First-principles data

compound  system  theory  remark  result
amorphous InGaZnO4  Ga atom (bonded to 4 O; 3.87 Å from the defect) at an O vacancy (charge 0; the missing O was bonded to 1 In, 1 Ga and 2 Zn; nearest metals In at 1.7 Å, Zn at 1.9 Å, Zn at 2.1 Å, Ga at 2.6 Å and In at 3.3 Å)  HSE06 on r²SCAN geometries  such values missed their lab check; a learned potential made the glass  quadrupole coupling C_Q of ⁷¹Ga 25.8 MHz
OH-terminated amorphous SiO2 (4.1 OH nm⁻²)  reaction O-[C4H12NSi]* + RuCp2 → O-Ru(C5H5)* + [C4H12NSi]C5H5 (RuCp2 = bis(cyclopentadienyl)ruthenium) at a full inhibitor layer of bis(dimethylamino)dimethylsilane (bound by SiMe2(NMe2)2 + H* → SiC4H12N* + C2H7N; 2.1 per nm²), less one molecule per cell,, simulation cell cross-section 1.45 nm²  r²SCAN+rVV10  not checked against measurements; one patch of a glass that a learned potential made; the reference layer relaxed to a lower form; the slab has a lower form  reaction energy (from the separated reactants to the adsorbed products) 2.44 eV; reaction energy (from the separated reactants to the separated products) 3.58 eV
OH-terminated amorphous HfO2 (6.7 OH nm⁻²)  (3-aminopropyl)triethoxysilane adsorbed, simulation cell cross-section 1.19 nm²  transition-state theory on ωB97M-V//r²SCAN+rVV10  not checked against measurements; one patch of a glass that a learned potential made  Arrhenius activation energy of molecular desorption (250 °C) 2.05 eV; log10 of the rate constant of molecular desorption in s⁻¹ (150 °C) -3.3; log10 of the rate constant of molecular desorption in s⁻¹ (250 °C) 1.4; log10 of the rate constant of molecular desorption in s⁻¹ (350 °C) 4.6; log10 of the rate constant of molecular desorption in s⁻¹ (450 °C) 6.8